Calculated properties

1. AlNiS4Sc in Pnma: r2SCAN+rVV10 maximum on-site magnetic moment 1.43 μ_B, magnetization 0.00 T, energy advantage of parallel spin alignment over the best alternative arrangement -60 meV per magnetic atom
2. CuFe2Ge in I4/mmm: r2SCAN maximum on-site magnetic moment 2.79 μ_B, magnetization 0.00 T, magnitude of the spin polarisation of the Fermi-level density of states 0.00 %, energy advantage of parallel spin alignment over the best alternative arrangement -11 meV per magnetic atom
3. FeO2Zn in Cm: r2SCAN+U maximum on-site magnetic moment 3.28 μ_B, magnetization 0.00 T, energy advantage of parallel spin alignment over the best alternative arrangement -72 meV per magnetic atom
4. CaCoGe in P4/nmm: r2SCAN maximum on-site magnetic moment 1.29 μ_B, magnetization 0.00 T, magnitude of the spin polarisation of the Fermi-level density of states 0.00 %, energy advantage of parallel spin alignment over the best alternative arrangement -53 meV per magnetic atom
5. LiNi2O4 spinel: r2SCAN (remark: the magnetic order is undecided) maximum on-site magnetic moment 0.49 μ_B, magnetization 0.00 T, magnitude of the spin polarisation of the Fermi-level density of states 0.00 %
6. CaMnO2 in Amm2: r2SCAN maximum on-site magnetic moment 4.19 μ_B, magnetization 0.00 T, energy advantage of parallel spin alignment over the best alternative arrangement -58.2 meV per magnetic atom
7. Fe3LiMn2O8 in P4_32_12: r2SCAN+U maximum on-site magnetic moment 3.92 μ_B, magnetization 0.24 T, energy advantage of parallel spin alignment over the best alternative arrangement -208 meV per magnetic atom
8. CoNi2P2S2Zn2 in R-3m: r2SCAN+rVV10 (remark: the magnetic order is undecided) maximum on-site magnetic moment 0.92 μ_B, magnetization 0.00 T, magnitude of the spin polarisation of the Fermi-level density of states 0.00 %, energy advantage of parallel spin alignment over the best alternative arrangement -3 meV per magnetic atom